Calculated properties

## monoclinic In2SeS [No. 8], nanosheet, 1 layer
PBE+D3(BJ) results
cleavage energy: 0.30 J/m2

## hexagonal Ni2SbTe2 [No. 194], nanosheet, 1 layer
DFT-LDA results
cleavage energy: 0.40 J/m2

## trigonal SnSSe [No. 156], nanosheet, 2 layers
PBE+D3 results
cleavage energy: 0.33 J/m2

## monoclinic Hf4ZrS10 [No. 12], nanosheet, 2 layers
PBE+D3(BJ) results
cleavage energy: 0.42 J/m2

## monoclinic TiPt2S2Se4 [No. 8], nanosheet, 2 layers
r²SCAN+D3(BJ) results
cleavage energy: 0.44 J/m2

## monoclinic Hf2ZrS3Se3 [No. 8], nanosheet, 3 layers
PET-OMAD-S+D3(BJ) (machine-learned potential) results
cleavage energy: 0.73 J/m2

## rhombohedral C [No. 166], nanosheet, 2 layers
DFT-LDA results
remark: doubtful: the cells may differ in a second way, such as a distortion that only some of them made, so their differences needn't come from the stated change
cleavage energy: 0.14 J/m2

## orthorhombic Bi2O2BrCl [No. 74], nanosheet, 2 layers
r²SCAN+D3(BJ) results
cleavage energy: 0.35 J/m2

## 2H-TaS2 [P63/mmc], sheet, 1 layer
PBE+D3(BJ) results
cleavage energy: 0.53 J/m2

## TiSnSe4 [P2/m], sheet, 1 layer
DFT-LDA results
cleavage energy: 0.25 J/m2

## hexagonal K2Pb3C3O9F2 [No. 194], nanosheet, 1 layer
PBE+D3(BJ) results
cleavage energy: 0.52 J/m2

## rhombohedral SnSb2Te4 [No. 166], nanosheet, 2 layers
rev-vdW-DF2 results
cleavage energy: 0.34 J/m2

## monoclinic FeNbSe4 [No. 8], nanosheet, 2 layers
PBE+D3(BJ) results
remark: doubtful
cleavage energy: 0.52 J/m2

## rhombohedral CdHfCl6 [No. 146], nanosheet, 2 layers
MACE-MPA-0+D3(BJ) (machine-learned potential) results
cleavage energy: 0.19 J/m2

## monoclinic SnPtS2Se2 [No. 10], nanosheet, 1 layer
PET-MAD-S 1.6+D3(BJ) (machine-learned potential) results
cleavage energy: 0.39 J/m2

## orthorhombic SnGeSeTe [No. 26], nanosheet, 3 layers
rev-vdW-DF2 results
cleavage energy: 0.52 J/m2

## tetragonal FeS [No. 129], nanosheet, 5 layers
PBE+D3(BJ) results
remark: doubtful
cleavage energy: 0.52 J/m2

## monoclinic MoSeTe [No. 11], nanosheet, 2 layers
PBE+D3(BJ) results
cleavage energy: 0.56 J/m2

## 2H-SnS2 [P-3m1], sheet, 2 layers
r²SCAN+D3(BJ)-ATM results
cleavage energy: 0.23 J/m2

## monoclinic Pb3SnO4 [No. 6], nanosheet, 2 layers
rev-vdW-DF2 results
cleavage energy: 0.36 J/m2

## WSTe [P63mc], sheet, 3 layers
MACE-MPA-0+D3(BJ) (machine-learned potential) results
cleavage energy: 0.72 J/m2

## monoclinic BiSbTe3 [No. 10], nanosheet, 2 layers
PBE+D4 results
cleavage energy: 0.43 J/m2

## TiSnS4 [Cm], sheet, 2 layers
PBE+D3(BJ) results
cleavage energy: 0.40 J/m2

## monoclinic CuBr2 [No. 12], nanosheet, 4 layers
PBE+D3(BJ) results
cleavage energy: 0.31 J/m2